When Y₂O₂Te (yttrium oxytelluride) (I4/mmm) (at 10 GPa) is calculated with DD-RSH-CAM, the calculated smallest direct gap is 3.414 eV.
We ran TM on CaNi₂Cd (R3̄m) and found that its volume is 19.2 Å³/atom.